DFT results

At the TM level, trigonal CaScPt2Ga2 (No. 164) shows a DOS within ~0.4 eV of E_F of 0.583 states/eV per atom.
At the MACE-MPA-0 (machine-learned potential) level, a W substitutional on Cr in monoclinic CrPd3Au2 (No. 12) (substitution level 1/6) (remark: not the ground state) shows a ΔE_sub of -0.1 eV.
According to r2SCAN, a (11-20)-oriented surface of rhombohedral In2Ga2STe3 (No. 160) (t_film = 6.2 Å) has a conduction band minimum below the vacuum level of 4.2 eV.
At the PBEsol level, the (110) surface of Rb3TaSe2Po2 (Fmm2) (17.0 Å film) shows a conduction band minimum below the vacuum level of 3.2 eV.
According to WC, chalcopyrite GaAlAs2 has a calculated electronic band gap of 1.1 eV.
According to LDA, a (11-20)-oriented surface of rhombohedral CaScSe2 (No. 166) (t_film = 7.9 Å) has a work function of 3.1 eV.
At the SevenNet-0 (machine-learned potential) level, a Si substitutional on Sn in hexagonal NpIrSn (No. 189) (substitution level 1/9) shows a ΔE_sub of -0.6 eV.
According to HSE06, tetragonal NiZnGa (No. 131) has a second-order elastic constant C33 of 250.9 GPa, a second-order elastic constant C44 of 53.04 GPa and a ν_H of 0.283.